Simulation summary

KSrTiRuO6 (Pmmm); DFT (r2SCAN); shear modulus 116 GPa; Young's modulus 287 GPa
tetragonal In2SiO3 (I-42m); DFT (r2SCAN); magnetic moment 0.00 μB/atom